Computed values

Compound; Symmetry; Case; Method; Remark; Result
orthorhombic K4Ag2SbBi; Amm2; neutral missing antimony atom (VSb), 32-atom cell; HSE06; doubtful; net spin magnetization integrated over the cell 1 μB
monoclinic KCu3Se2; C2/m; nickel atom occupying a copper lattice site (NiCu) (9-fold site), 1 in 18; r2SCAN; -; "net spin magnetization integrated over the cell 1 μB; maximum local spin moment 0.741 μB"
orthorhombic Li2H4O2BrI; Pmm2; nitrogen atom occupying an oxygen lattice site (NO) (site 1 of 2), 1 in 8; r2SCAN; -; "net spin magnetization integrated over the cell 0.999 μB; maximum local spin moment 0.613 μB"
monoclinic Ba2GeP2; P21/c; indium atom occupying a germanium lattice site (InGe), 1 in 8; PBEsol; -; "net spin magnetization integrated over the cell 0.997 μB; maximum local spin moment 0.067 μB"
CdSnZn2Te4; I-4; Sb substituting for Cd, 1 in 4; HSE06; doubtful; "net spin magnetization integrated over the cell 0.500 μB; maximum local spin moment 0.170 μB"
orthorhombic CuAsSe2; Pnma; manganese atom occupying a copper lattice site (MnCu), 6.25% Mn; rVV10; doubtful: the moment doesn't fit the electron count, so bands are partly filled on this k-mesh; "net spin magnetization integrated over the cell 4.853 μB; maximum local spin moment 4.040 μB"
trigonal CsSnSb; P3m1; tellurium atom occupying an antimony lattice site (TeSb), 1 in 9; LDA; doubtful; "net spin magnetization integrated over the cell 0.213 μB; maximum local spin moment 0.037 μB"
orthorhombic Na2YbCdSb2; Pmc21; silver atom occupying a cadmium lattice site (AgCd), 1 in 4; r2SCAN; "doubtful; 4f moments left out"; "net spin magnetization integrated over the cell 0.012 μB; maximum local spin moment 0.001 μB"
karrooite (MgTi2O5); Cmcm; As substituting for Mg, 1 in 6; r2SCAN+D3(BJ)-ATM; -; "net spin magnetization integrated over the cell 1 μB; maximum local spin moment 0.156 μB"
hexagonal WMo3S8; P-6m2; neutral missing molybdenum atom (VMo) (site 2 of 2), 48-atom cell; rev-vdW-DF2; doubtful: the moment doesn't fit the electron count, so bands are partly filled on this k-mesh; "net spin magnetization integrated over the cell 1.822 μB; maximum local spin moment 0.239 μB"
trigonal InAl5As3Sb3; P3m1; neutral aluminum-on-antimony antisite defect (AlSb) (site 3 of 3), 36-atom cell; M05; doubtful: the moment doesn't fit the electron count, so bands are partly filled on this k-mesh; "net spin magnetization integrated over the cell 1 μB; maximum local spin moment 0.096 μB"
NiAs-type magnesium telluride; -; titanium atom occupying a magnesium lattice site (TiMg), 1 in 36; r2SCAN; -; "net spin magnetization integrated over the cell 2 μB; maximum local spin moment 1.669 μB"
trigonal Ga4Al4Te3Se5; P3m1; antimony atom occupying a tellurium lattice site (SbTe) (site 1 of 3), 1 in 9; optB88-vdW; doubtful; "net spin magnetization integrated over the cell 0.001 μB; maximum local spin moment 0.000 μB"
cubic zirconium vanadate; Pa-3; bromine atom occupying an oxygen lattice site (Br_O) (next to 1 V), 1 in 28; vdW-DF-cx; -; "net spin magnetization integrated over the cell 0.995 μB; maximum local spin moment 0.753 μB"
triclinic Mg3Cd4S4Se3; P1; bismuth atom occupying a sulfur lattice site (BiS) (next to 1 Cd and 3 Mg), 1 in 8; TASK; -; "net spin magnetization integrated over the cell 0.992 μB; maximum local spin moment 0.389 μB"
orthorhombic ZrTa2MoS8; Pmm2; neutral missing sulfur atom (VS) (next to 1 Ta and 2 Zr), 24-atom cell; HSE06; -; "net spin magnetization integrated over the cell 0.004 μB; maximum local spin moment 0.004 μB"